monoclinic HfO2, native hafnium interstitial (Hf_i), spin magnetic moments of 0 and 1 μB in charge states 0 and -1, respectively by HSE06 (remark: such barriers missed their lab check, and real ones can be far lower) -> classical electron capture barrier at charge 0 from the configuration coordinate diagram 0.04 eV